Computed values

DFT (r2SCAN) run on KAgO (I4/mmm), +1.5% shear, axes [110] and [001] finished: mean electron mass = 0.62 electron masses
DFT (PBEsol) run on titanium dioxide(B), ε_biax = +1.5% in the (001) plane finished: hole mass (harmonic mean over directions) = 3.903 m_e, energy relative to the unstrained cell = 5.550 meV/atom, mean in-plane stress, positive in tension = 5.190 GPa [experiment: unstrained TiO2 (anatase, I41/amd): hole mass 0.8 m_e (298 K)]
DFT (PBE) run on Ti2P4Te (P-6m2) finished: density of states within about 0.2 eV of the Fermi level = 0.489 states/eV per atom
PET-OMat-S (machine-learned potential) run on MnFeIr3Ni3 (P-4m2) finished: shear modulus (Hill average) = 110.5 GPa, Young's modulus (Hill average) = 270.5 GPa, elastic constant C11 = 257.0 GPa, elastic constant C12 = 125.6 GPa, elastic constant C13 = 108.6 GPa, elastic constant C33 = 272.8 GPa